Calculated properties

We ran AM05 on the iron trigallide(001) surface (space group P4_2/mnm) (16.4 Å thick) (remark: doubtful: it includes the strain energy of another functional's geometry) and found that its surface energy σ is 2.00 J m⁻².
When the Hg2Zn3S5(11-20) surface (space group R3m) (5.9 Å thick) is calculated with PET-OMat-S (machine-learned potential), the surface energy σ is 0.25 J m⁻².
We ran DFT (PBEsol) on the TiCoSi(010) surface (space group Pnma) (3.7 Å thick) and found that its surface energy σ is 2.58 J m⁻².
We ran revPBE on the tetragonal hafnia(100) surface (7.2 Å thick) and found that its surface energy σ is 0.86 J m⁻².
When the copper(II) oxide(101) surface (space group P4_2/mmc) (10.3 Å thick) is calculated with DFT (PBEsol) (remark: doubtful: it includes the strain energy of another functional's geometry), the surface energy σ is 0.82 J m⁻².
We ran MACE-MPA-0 (machine-learned potential) on the marcasite-type nickel diarsenide(010) surface (5.8 Å thick) and found that its surface energy σ is 0.68 J m⁻².
When the rocksalt titanium mononitride(001) surface (10.6 Å thick) is calculated with DFT (PBE), the surface energy σ is 1.23 J m⁻².
We ran PET-OMAD-S (machine-learned potential) on the (100) surface of MgAg3 (space group I4/mmm) (6.1 Å film) and found that its surface energy σ is 1.14 J m⁻².
We ran DFT (PBE) on the Ga5AsSb4(100) surface (space group I-4m2) (6.5 Å thick) and found that its surface energy σ is 0.48 J m⁻².
We ran r2SCAN meta-GGA on the B1 hafnium mononitride(001) surface (9.0 Å thick) and found that its surface energy σ is 1.72 J m⁻².
When the MnP-type platinum silicide(100) surface (11.1 Å thick) is calculated with DFT (PBE) (remark: doubtful: it includes the strain energy of another functional's geometry), the surface energy σ is 1.42 J m⁻².
We ran MACE-MPA-0 (machine-learned potential) on the Ni3Sn4(110) surface (space group C2/m) (7.8 Å thick) and found that its surface energy σ is 0.99 J m⁻².